We ran GGA-PBEsol on Fe substituting for Cu in NbIr2Cu (space group I4/mmm) (12.5% Fe) and found that its density of states within about 0.4 eV of the Fermi energy is 0.645 states/eV per atom, its degree of spin polarisation around E_F is -3.29 %, its net μ_spin per cell is 2.815 Bohr magnetons and its maximum local spin moment is 2.486 Bohr magnetons.

We ran r2SCAN+rVV10 on a two-dimensional structure of Hf4ZrS5Se5 (space group No. 8) (1L nanosheet) (remark: doubtful) and found that its electron affinity χ is 5.01 eV.

We ran r²SCAN on the Ca3Al2Ge4(0 1 0) surface (space group No. 12) (8.2 Å thick film) and found that its computed band-gap energy is 0.00 eV.

We ran TM on LaO2 (space group No. 38) (remark: doubtful: it includes the strain energy of another functional's geometry) and found that its enthalpy of formation is -2.97 eV per atom.

We ran HSE on the Hg3S2Se(11-20) surface (space group No. 156) (6.3 Å thick film) and found that its computed minimum direct band gap is 1.582 eV.

We ran GGA-PBEsol on the CuSnBiTe3(0 1 0) surface (space group No. 11) (8.5 Å thick film) and found that its E_vac − E_VBM is 4.72 eV.

We ran HSE on the (100) surface of VO2 (space group P-1) (4.6 Å film) and found that its maximum local spin moment is 0.806 Bohr magnetons.

When the AgIn2SbTe2(1 0 0) surface (space group No. 36) (13.7 Å thick film) is calculated with r2SCAN+D4, the E_vac − E_VBM is 4.57 eV.

We ran r2SCAN+SOC on the MnP-type palladium monogermanide(1 1 0) surface (9.1 Å thick film) and found that its density of states within about 0.2 eV of the Fermi energy is 0.329 states/eV per atom.

We ran PET-OMat-S (machine-learned potential) on Fe2PdMn5Co (space group No. 8) and found that its B_0 is 118 GPa.

When the (100) surface of Cs2NiCl5 (space group I4mm) (7.2 Å film) is calculated with PET-OMat-S (machine-learned potential), the E_surf is 0.09 J/m².

When Ru3Al2Si (space group No. 10) is calculated with HSE, the computed band-gap energy is 0.00 eV.

We ran PBEsol+D3 on a sheet of C3NH5Br and found that its E_vac − E_VBM is 6.82 eV.

We ran GGA-PBEsol on N incorporated on the O sublattice in copper sulfate (space group No. 112) (1/16 substitution) and found that its net μ_spin per cell is 2.999 Bohr magnetons and its maximum local spin moment is 0.592 Bohr magnetons.

We ran B3LYP on neutral interstitial Pt in BaIrPtO6 (space group No. 149) (27-atom supercell) (remark: doubtful) and found that its computed largest gap near E_F is 0.758 eV.

We ran OFR2 on neutral interstitial P in Al4P2AsSb (space group No. 156) (72-atom supercell) (remark: doubtful: a missing or small moment may come from starting with too little spin, or none) and found that its computed largest gap near E_F is 0.263 eV and its computed energy gap between occupied and unoccupied states is 0.000 eV.